ordered ZnTe₀.₅Se₀.₅ in P4̄m2, No. 115, +1% biaxial strain in (100), no Poisson relaxation by PBEsol+SOC => theoretical lowest direct bandgap 0.435 eV; vs experiment: unstrained ZnTe0.5Se0.5 (alloy, F-43m): band gap = 2.3 eV
Li2PbGeS4 in I-4, -3% biaxial strain in the (001) plane by HSE06 => theoretical lowest direct bandgap 2.497 eV
ordered Cd₀.₂₅Mg₀.₇₅S₀.₅Se₀.₅ in Cmm2, No. 35, (001) biaxial strain, ε = -0.75% by r2SCAN+D4 => theoretical lowest direct bandgap 2.777 eV
MgBe₂P₂ (magnesium beryllium phosphide) in P3̄m1, No. 164, uniaxial [112̄0] strain of -0.8% by HSE06@PBE => theoretical lowest direct bandgap 3.541 eV